Formula	System	Theory	Remark	Result
Ge–Sn oxidation reaction between HO2⁻ and the GeH2(OH)–SnH3 molecular cluster model of GeSn in aqueous solution	3 extra explicit waters, c(etchant) = 1 mol/L, oxidation in one step	ωB97M-V/SMD//B3LYP-D4	this method missed its lab check	Gibbs energy barrier at 25 °C (largest rise from the reactants or any minimum reached first) 68.2 kJ/mol; log10 of the Eyring rate per bond in s⁻¹ (25 °C, 1 mol/L of etchant) 0.8; log10 of the second-order Eyring rate constant per bond in L mol⁻¹ s⁻¹ (25 °C, dilute limit) 0.8
reaction of the OH⁻ anion with GaCl2(H2O)–AsH2 (model compound for GaAs) that cleaves the Ga–As linkage in water	3 further explicit waters, etchant at 1 mol/L, an alternative to the lowest path found, hydrolysis	PBE0-D3(BJ)/SMD//B3LYP-D4	this method missed its lab check; the metal has fewer neighbors than in many solids, so may react far more easily than its film; the metal may hold too few waters; ωB97M-V's barriers on metals are below measured ones	Gibbs energy barrier at 25 °C (largest rise from the reactants or any minimum reached first) 133.4 kJ/mol